DFT results

| formula | case | method | remark | result |
|---|---|---|---|---|
| gaseous SiH(NMe2)2 | name: bis(dimethylamido)hydridosilicon | B2GP-PLYP-D3(BJ)//ωB97X-D3(BJ) | not checked against measurements | vertical ionization energy 6.60 eV; first adiabatic ionization energy 5.33 eV; vertical first electron affinity 0.15 eV; electron affinity E(optimized neutral) − E(optimized anion) 0.92 eV; vertical detachment energy (VDE) of the anion 1.84 eV |
| gaseous AlMe3(NCMe) | name: (acetonitrile)trimethylaluminium | CCSD(T)//ωB97X-D3(BJ) | not checked against measurements | vertical ionization energy 8.81 eV; first adiabatic ionization energy 7.75 eV; electron affinity E(optimized neutral) − E(optimized anion) 0.46 eV; vertical detachment energy (VDE) of the anion 1.77 eV |
| gaseous GeH(OMe)2 | name: hydridodimethoxogermanium | B2GP-PLYP-D3(BJ)//ωB97X-D3(BJ) | not checked against measurements | vertical ionization energy 8.07 eV; first adiabatic ionization energy 6.95 eV; vertical first electron affinity 1.11 eV; electron affinity E(optimized neutral) − E(optimized anion) 2.04 eV; vertical detachment energy (VDE) of the anion 2.70 eV |
| gaseous AuMe2(PMe3) | name: dimethyl(trimethylphosphine)gold | B2GP-PLYP-D3(BJ)//ωB97X-D3(BJ) | not checked against measurements | vertical ionization energy 6.15 eV; first adiabatic ionization energy 5.75 eV; vertical first electron affinity 0.49 eV; EA_ad (anion is a loosely bound fragment complex) 1.88 eV |